DFT results

ZnFe3S4 (P-43m) by PBEsol (remark: not the ground state; doubtful) → lowest zone-centre optic mode frequency (negative when imaginary) 103.3 cm⁻¹
MnPdPt2Ni2 (P2/m, No. 10) by r2SCAN → N(E) within ~0.4 eV of EF 0.934 states/eV per atom, largest atomic spin magnetic moment 3.931 μB
PdNiSi (P4/nmm) by PBEsol → N(E) within ~0.2 eV of EF 0.136 states/eV per atom, Voigt–Reuss–Hill shear modulus 77.51 GPa, VRH-averaged elastic modulus E 206.9 GPa, elastic tensor component C11 262.7 GPa, elastic tensor component C12 186.6 GPa, elastic tensor component C13 154.6 GPa
Nb2Ti3V4 (P-3m1), +2% biaxial strain in the (0001) plane, other dimensions held by AM05 → N(E) within ~0.2 eV of EF 1.242 states/eV per atom
Sc6TeO12 (R-3, No. 148), external pressure of 8 GPa by PBE0 → calculated band-gap energy 6.50 eV
Sn3Ge12Pb (P3m1, No. 156), -1% strain applied along the [11-20] axis by optPBE-vdW → mean atomic volume 27.5 Å³ per atom
Bi6S2Te7 (C2/m) by LDA (remark: doubtful: it relaxed to a cell whose proportions differ from the given one's by over 8%) → mean atomic volume 31.3 Å³ per atom
HZn2PSe5 (P-1, No. 2) by mBJ (remark: doubtful) → mh* (harmonic average over directions) 1.940 m_0
Zr8W (I4/mmm, No. 139), (001) plane strained biaxially by +1% by PBEsol → N(E) within ~0.2 eV of EF 1.508 states/eV per atom, energy difference ΔE with respect to the unstrained lattice 1.300 meV per atom, average in-plane normal stress (+ tensile, − compressive) 1.086 GPa
Co2FePtNi4Pd4 (P1, No. 1) by PET-OMat-S (machine-learned potential) → ΔEf 0.00 eV/atom
Cu2MoSe4 (I-42m, No. 121) by r2SCAN → calculated band-gap energy 0.99 eV
AlGa3Te3Se (Cm), +1% biaxial strain in the (001) plane, other dimensions held by optB88-vdW → calculated band-gap energy 0.76 eV